Crystal	System	Theory	Remark	Energy of the singlet relative to the triplet [kJ/mol]
gaseous RhO(acac)(cod)	acac: acetylacetonate, cod: 1,5-cyclooctadiene	PBE0-D3(BJ)//ωB97X-D3(BJ)	the singlet is spin-contaminated, so the true gap may be twice this	20.7
gaseous Mo(N(CH3)2)Br3	-	PBE0-D3(BJ)//ωB97X-D3(BJ)	the singlet is spin-contaminated, so the true gap may be twice this	29.6
gaseous CuO(acac)	acac: acetylacetonate	ωB97M-V//ωB97X-D3(BJ)	the singlet is spin-contaminated, so the true gap may be twice this	20.7
gaseous IrO(hfac)(CO)	hfac: hexafluoroacetylacetonate	PW6B95-D3(BJ)//ωB97X-D3(BJ)	the singlet is spin-contaminated, so the true gap may be twice this; strong spin-orbit coupling is left out	27.3
gaseous Re(CH3)Cl4	-	ωB97M-V//ωB97X-D3(BJ)	the singlet is spin-contaminated, so the true gap may be twice this; strong spin-orbit coupling is left out	33.0
gaseous MoCl2I2	-	ωB97M-V//ωB97X-D3(BJ)	the singlet is spin-contaminated, so the true gap may be twice this	33.6